According to PBEsol on r2SCAN+rVV10 geometries, a shorted FeCAP made of (111)-oriented Pca21 Hf0.5Zr0.5O2 and Ru(0001) electrodes (thickness 6 cation planes, ordered alloy, hcp Ru electrodes strained onto the film, abrupt single-domain, P with respect to cubic fluorite, top interface with its first electrode layer replaced by Ta, P directed toward the top) (remark: not checked against measurements; the film became distorted at an interface) has a shift of the top interface's electron barrier from the unmodified interface's of -0.73 eV.
At the PBEsol on r2SCAN+rVV10 geometries level, a shorted capacitor of polar (Pca21) Hf0.5Zr0.5O2 (001) between Ti-ended TiN(111) electrodes (8 cation planes thick, ordered alloy, rock-salt TiN strained to fit the film, abrupt single-domain model, polarization counted from cubic fluorite, with Ta in place of the metal of the electrode's first plane at its top interface, polarized away from the top interface) (remark: not checked against measurements; the film became distorted at an interface; the reference film became distorted at an interface) shows a shift of the top interface's electron barrier from the unmodified interface's of 0.04 eV.